Computed values

1. Cs2AgErBr6 in Fm-3m: HSE06, on r²SCAN's cells (remark: 4f levels left out) HSE06 hydrostatic gap deformation potential ∂E_g/∂ln V -1.95 eV, pressure coefficient of the HSE06 band gap 77.2 meV per GPa
2. hexagonal AsCuSr in P63/mmc: HSE06, on r²SCAN+U's cells HSE06 hydrostatic gap deformation potential ∂E_g/∂ln V 0.21 eV, pressure coefficient of the HSE06 band gap -3.5 meV per GPa